Calculated properties

C<sub>12</sub>H<sub>22</sub>BN (P2<sub>1</sub>) was studied in r²SCAN+rVV10, where its energy separation between the two highest valence bands equals 0.00 eV.
half-Heusler ScNiBi (F-43m) was studied in DFT (r2SCAN), where its energy separation between the two highest valence bands equals 0.00 eV.
RbTmSiSe<sub>4</sub> (P2<sub>1</sub>/m) was studied in r²SCAN+rVV10, where its energy separation between the two highest valence bands equals 0.32 eV.
Within DFT (r2SCAN), Cs<sub>2</sub>KTmF<sub>6</sub> (Fm-3m) is found to have an energy separation between the two highest valence bands of 0.00 eV.
Within r²SCAN+rVV10, KInSiSe<sub>2</sub>S (C2/m) is found to have an energy separation between the two highest valence bands of 0.16 eV.
Cs3KHg2H8 (P-3m1) was studied in DFT (r2SCAN), where its energy separation between the two highest valence bands equals 0.12 eV.
C<sub>28</sub>H<sub>36</sub>N<sub>2</sub>O<sub>4</sub>S<sub>2</sub> (P-1) was studied in r²SCAN+rVV10, where its energy separation between the two highest valence bands equals 0.74 eV.
KCu2IBrCl (P21/m) was studied in r²SCAN+rVV10, where its energy separation between the two highest valence bands equals 0.03 eV.
Within r²SCAN+U, TiTa<sub>3</sub>O<sub>6</sub> (R-3) is found to have an energy separation between the two highest valence bands of 0.38 eV.
Within DFT (r2SCAN), Ba<sub>2</sub>Ca(HPO<sub>4</sub>)<sub>2</sub>(H<sub>2</sub>PO<sub>4</sub>)<sub>2</sub> (P2<sub>1</sub>/c) is found to have an energy separation between the two highest valence bands of 0.00 eV.
Cu<sub>2</sub>InGaS<sub>4</sub> (I-4) was studied in DFT (r2SCAN), where its energy separation between the two highest valence bands equals 0.00 eV.
CaCuScTeS<sub>2</sub> (Cmcm) was studied in DFT (r2SCAN), where its energy separation between the two highest valence bands equals 0.39 eV.
Within DFT (r2SCAN), K<sub>2</sub>Hf(BO<sub>3</sub>)<sub>2</sub> (R-3m) is found to have an energy separation between the two highest valence bands of 0.28 eV.
Within r²SCAN+rVV10, TlTbP<sub>2</sub>Se<sub>6</sub> (P2<sub>1</sub>) is found to have an energy separation between the two highest valence bands of 0.09 eV.
Within DFT (r2SCAN), CsH<sub>2</sub>AsO<sub>3</sub>S (Cm) is found to have an energy separation between the two highest valence bands of 0.00 eV.
Within r²SCAN+rVV10, RbSmCdSe<sub>3</sub> (Cmcm) is found to have an energy separation between the two highest valence bands of 0.00 eV.
PaGeO<sub>4</sub>Cl (C2/m) was studied in DFT (r2SCAN), where its energy separation between the two highest valence bands equals 0.08 eV.
C<sub>3</sub>H<sub>8</sub>NaO<sub>6</sub>P (P2<sub>1</sub>/c) was studied in r²SCAN+rVV10, where its energy separation between the two highest valence bands equals 0.00 eV.
C<sub>15</sub>H<sub>17</sub>Cl<sub>2</sub>NO (Cc) was studied in r²SCAN+rVV10, where its energy separation between the two highest valence bands equals 0.00 eV.
Within DFT (r2SCAN), CsCuO<sub>2</sub> (Cmcm) is found to have an energy separation between the two highest valence bands of 0.00 eV.
TaVO<sub>5</sub> (P4/n) was studied in DFT (r2SCAN), where its energy separation between the two highest valence bands equals 0.00 eV.
Rb3PbGe2Cl9 (P-3m1) was studied in r²SCAN+rVV10, where its energy separation between the two highest valence bands equals 2.82 eV.
Within DFT (r2SCAN), CaPtH6 (No. 166) is found to have an energy separation between the two highest valence bands of 0.00 eV.
FrAuCl4 (C2/c) was studied in r²SCAN+rVV10, where its energy separation between the two highest valence bands equals 0.00 eV.
PdP<sub>2</sub>O<sub>6</sub> (Pmna) was studied in DFT (r2SCAN), where its energy separation between the two highest valence bands equals 0.00 eV.
Bi<sub>4</sub>GeS<sub>7</sub> (P-3m1) was studied in r²SCAN+rVV10, where its energy separation between the two highest valence bands equals 0.01 eV.
Ca<sub>6</sub>N<sub>3</sub>HBr<sub>2</sub> (P-3m1) was studied in DFT (r2SCAN), where its energy separation between the two highest valence bands equals 0.00 eV.
Within r²SCAN+rVV10, K<sub>4</sub>Na<sub>2</sub>SbAs (P-6m2) is found to have an energy separation between the two highest valence bands of 0.00 eV.
CdReO4F (C2/m) was studied in DFT (r2SCAN), where its energy separation between the two highest valence bands equals 0.01 eV.
Within r²SCAN+rVV10, C<sub>12</sub>H<sub>12</sub>BF<sub>2</sub>N<sub>3</sub>O (P-1) is found to have an energy separation between the two highest valence bands of 0.21 eV.
Within r²SCAN+rVV10, YCuSnSe<sub>3</sub> (P2<sub>1</sub>/m) is found to have an energy separation between the two highest valence bands of 0.08 eV.
Cu2(CH4N2S)(CN)2 (P21) was studied in DFT (r2SCAN), where its energy separation between the two highest valence bands equals 0.00 eV.